formula; system; method; remark; out-of-plane induced polarization at 1 MV/cm (softer sense) [μC cm⁻²]; volumetric energy storage density (ESD) at 1 MV/cm across the film thickness in the softer bias polarity [J/cm³]
rutile TiO2 with 2 La for Ti and 1 O vacancy in 8 formula units; lowest arrangement found, (110) film at -2% biaxial strain, space group P1, the ideal rutile cell's axes a ≤ b, single domain at 0 K and fixed strain; LDA; "the same calculation in r2SCAN+rVV10 missed its lab check; the rutile cell is probably only metastable; the rutile cell is partly reconstructed; for one orientation of the dopants; r2SCAN+rVV10 missed a lab check of how strain shifts anatase's soft mode; undoped rutile TiO2 comes out much too soft"; 1.10; 0.55
perovskite-type SrTiO3 in which zirconium replaces 1 of the titanium atoms in 4 formula units; (111) film at +2% biaxial strain, space group P1, pseudocubic axes a ≤ b ≤ c, single domain at 0 K and fixed strain; r2SCAN+rVV10 with PBEsol's Born charges and ε∞; "this method missed its lab check; for one orientation of the dopants; the cell is polar, so this may be a frozen ferroelectric's response; r2SCAN+rVV10 missed a lab check of how strain shifts anatase's soft mode; omits the quantum motion that keeps real SrTiO3 non-polar"; 6.30; 3.21
oxygen-deficient Sc-doped rutile TiO2 (2 Ti-site Sc and 1 O vacancy in 8 f.u.); lowest-energy configuration found, (110) film under -2% biaxial strain, space group Imm2, ideal rutile axes with a ≤ b, single domain, 0 K, constant strain; r2SCAN+rVV10 with PBEsol's Born charges and ε∞; "this method missed its lab check; for one orientation of the dopants; r2SCAN+rVV10 missed a lab check of how strain shifts anatase's soft mode; undoped rutile TiO2 comes out much too soft"; 1.42; 0.71
oxygen-deficient Al-doped rutile TiO2 (2 Ti-site Al and 1 O vacancy in 8 f.u.); fully strained single-domain (100) epilayer on RuO2, lowest-energy configuration sampled, SG P1, axes as in ideal rutile, at 0 K and constant strain; r2SCAN+rVV10 with PBEsol's Born charges and ε∞; "this method missed its lab check; functionals give different space groups; the cell is polar, so this may be a frozen ferroelectric's response; r2SCAN+rVV10 missed a lab check of how strain shifts anatase's soft mode; undoped rutile TiO2 comes out much too soft"; 2.77; 1.39
TiO2:Al,Ta (rutile, 1 Al_Ti + 1 Ta_Ti in 8 f.u.); film orientation: (001), biaxial strain: 0%, space group: Cm, configuration: lowest in energy found, axes: ideal rutile with a ≤ b, conditions: single domain, 0 K, fixed strain; LDA; "the same calculation in r2SCAN+rVV10 missed its lab check; the cell is polar, so this may be a frozen ferroelectric's response; r2SCAN+rVV10 missed a lab check of how strain shifts anatase's soft mode; undoped rutile TiO2 comes out much too soft"; 8.08; 4.04
perovskite CaTiO3; (001) film at -3% biaxial strain, space group Pm, pseudocubic axes a ≤ b, single domain at 0 K and fixed strain; PBEsol; "the same calculation in r2SCAN+rVV10 missed its lab check; the cell is polar, so this may be a frozen ferroelectric's response; r2SCAN+rVV10 missed a lab check of how strain shifts anatase's soft mode; r2SCAN+rVV10 overestimates undoped CaTiO3's permittivity"; 3.49; 1.77
perovskite SrTiO3:La,Al (1 La_Sr + 1 Al_Ti per 4 f.u.); lowest-energy configuration sampled, (001) thin film at -2% biaxial epitaxial strain, space group P2, a ≤ b in pseudocubic notation, monodomain at 0 K and constant strain; r2SCAN+rVV10 with PBEsol's Born charges and ε∞; "this method missed its lab check; for one orientation of the dopants; r2SCAN+rVV10 missed a lab check of how strain shifts anatase's soft mode; omits the quantum motion that keeps real SrTiO3 non-polar"; 6.95; 3.35
perovskite-structured BaTiO3; (111) film at +2% biaxial strain, space group Cm, pseudocubic axes a ≤ b ≤ c, single domain at 0 K and fixed strain; r2SCAN+rVV10 with PBEsol's Born charges and ε∞; "this method missed its lab check; the cell is polar, so this may be a frozen ferroelectric's response; r2SCAN+rVV10 missed a lab check of how strain shifts anatase's soft mode"; 2.99; 1.49
oxygen-deficient Mg-doped rutile TiO2 (1 Ti-site Mg and 1 O vacancy in 8 f.u.); single-domain (110) film at 0 K, biaxial strain of +2%, lowest-energy atomic arrangement found, space group P1, ideal rutile basis with a ≤ b, constant-strain values; r2SCAN+rVV10 with PBEsol's Born charges and ε∞; "this method missed its lab check; for one orientation of the dopants; the cell is polar, so this may be a frozen ferroelectric's response; r2SCAN+rVV10 missed a lab check of how strain shifts anatase's soft mode; undoped rutile TiO2 comes out much too soft"; 4.34; 2.17
oxygen-deficient Y-doped rutile TiO2 (2 Ti-site Y and 1 O vacancy in 8 f.u.); fully strained single-domain (101) epilayer on IrO2, lowest-energy configuration sampled, SG P1, axes as in ideal rutile, at 0 K and constant strain; LDA; "the same calculation in r2SCAN+rVV10 missed its lab check; the rutile cell is partly reconstructed; the cell is polar, so this may be a frozen ferroelectric's response; r2SCAN+rVV10 missed a lab check of how strain shifts anatase's soft mode; undoped rutile TiO2 comes out much too soft"; 3.84; 1.92
oxygen-deficient Al-doped rutile TiO2 (2 Ti-site Al and 1 O vacancy in 8 f.u.); fully strained single-domain (101) epilayer on IrO2, lowest-energy configuration sampled, SG P1, axes as in ideal rutile, at 0 K and constant strain; PBEsol; "the same calculation in r2SCAN+rVV10 missed its lab check; r2SCAN+rVV10 missed a lab check of how strain shifts anatase's soft mode; undoped rutile TiO2 comes out much too soft"; 6.11; 3.04
perovskite SrTiO3 with 1 Ba for Sr in 4 formula units; (111) film at 0% biaxial strain, space group Pm, pseudocubic axes a ≤ b ≤ c, single domain at 0 K and fixed strain; r2SCAN+rVV10 with PBEsol's Born charges and ε∞; "this method missed its lab check; for one orientation of the dopants; seems to include a switch that may be irreversible; the cell is polar, so this may be a frozen ferroelectric's response; r2SCAN+rVV10 missed a lab check of how strain shifts anatase's soft mode; omits the quantum motion that keeps real SrTiO3 non-polar"; 40.90; 4.29